Simulation summary

[hybrid DFT (HSE06)] zircon-type LuCrO4, (110) surface, 7.4 Å film: near-E_F spin polarization = 100 %, maximum site-projected spin moment = 1.607 μ_B
[DFT (r2SCAN)] Co2PtNi3 in R-3m, (0001) surface, 6.2 Å film (remark: doubtful): near-E_F spin polarization = -79.93 %
[MS1] NiCu3Al in R3m, (11-20) surface, 9.1 Å film (remark: doubtful): near-E_F spin polarization = -22.95 %
[optPBE-vdW] Ti6Ga2C in Fm-3m (remark: doubtful: the average over energy may be far from the value at the Fermi level itself, and can even change the other way): near-E_F spin polarization = -2.87 %